Calculated properties

HSE12s run on TaPd5Al4 (space group P4/mmm), (101) surface, 5.8 Å film finished: calculated band gap = 0.0 eV
HSE06+D3(BJ) run on orthorhombic GaS (space group Cmcm) finished: calculated band gap = 2.3 eV; vs expt.: GaS (phase not stated): band gap 2.5 eV (indirect, bulk)